| Compound | Symmetry | Method | ΔH_f [eV atom⁻¹] |
|---|---|---|---|
| Sr2Th3Hf5N10 | C2/m | r2SCAN | -1.71 |